First-principles data

Ce₂Re₃Si₅ in P4/mnc was studied in r2SCAN, where its total magnetic moment per atom equals 0.00 μ_B/atom.
PbPd₂O₄ in I4₁/a was studied in r2SCAN, where its total magnetic moment per atom equals 0.00 μ_B/atom.
MnPd₇Ge₂ in I4/mmm was studied in r2SCAN, where its total magnetic moment per atom equals 0.00 μ_B/atom.
Within r2SCAN, Zr2Fe3Ru in P63/mmc is found to have a total magnetic moment per atom of 1.03 μ_B/atom.